Simulation summary

GGA-PBEsol gives the Σ13 (320)[001] symmetric tilt grain boundary in fcc Cu (pulled along its normal at 0 K with the lateral lattice held, 50-site bicrystal 3.6 Å across at its narrowest with boundaries 13 Å apart, 450 eV cutoff, strain counted from the clean bicrystal's length, tension positive) (remark: not fully relaxed) a normal stress (at 18.75% strain) of 13.6 GPa, a normal stress (at 19.5% strain) of 14.1 GPa and a normal stress (at 21% strain) of 14.0 GPa.
GGA-PBEsol gives Pb substituting for Al at the Σ9 (221)[1-10] symmetric tilt grain boundary in fcc Al (one Pb atom per 0.48 nm² of boundary, pulled along its normal at 0 K with the lateral lattice held, 80-site bicrystal 5.6 Å across at its narrowest with boundaries 14 Å apart, strain counted from the clean bicrystal's length, tension positive) (remark: not fully relaxed; a rearranged structure's, as it has already given way in part) a normal stress (at 20.25% strain) of 6.0 GPa, a normal stress (at 21% strain) of 5.8 GPa, a normal stress (at 24% strain) of 6.0 GPa and a normal stress (at 27% strain) of 5.3 GPa.
r²SCAN predicts that the Σ9 (221)[1-10] symmetric tilt grain boundary in fcc Au (pulled along its normal at 0 K with the lateral lattice held, 76-site bicrystal 5.8 Å across at its narrowest with boundaries 13 Å apart, 450 eV cutoff, strain counted from the clean bicrystal's length, tension positive) has a normal stress (at 0% strain) of 0.4 GPa, a normal stress (at 3% strain) of 4.4 GPa, a normal stress (at 6% strain) of 7.0 GPa, a normal stress (at 9% strain) of 8.1 GPa, a normal stress (at 9.75% strain) of 8.3 GPa and a normal stress (at 10.5% strain) of 6.5 GPa.
RPBE gives the Ti (11-21)[1-100] STGB (hcp) (loaded normal to the GB at 0 K, lateral dimensions fixed, 36-site bicrystal, minimum width 5.1 Å, GB spacing 13 Å, 520 eV cutoff, strain relative to the clean bicrystal length, tension positive) (remark: a lower structure of the boundary may exist; the cell's two boundaries interact) a normal stress (at 18% strain) of 14.6 GPa, a normal stress (at 21% strain) of 15.5 GPa, a normal stress (at 24% strain) of 16.0 GPa, a normal stress (at 25.5% strain) of 16.2 GPa, a normal stress (at 26.25% strain) of 15.0 GPa and a normal stress (at 27% strain) of 15.2 GPa.
r²SCAN predicts that the Σ11 (332)[1-10] symmetric tilt grain boundary in bcc Mo (loaded normal to the GB at 0 K, lateral dimensions fixed, 38-site bicrystal, minimum width 4.5 Å, GB spacing 13 Å, 450 eV cutoff, strain relative to the clean bicrystal length, tension positive) has a normal stress (at 14.25% strain) of 27.2 GPa.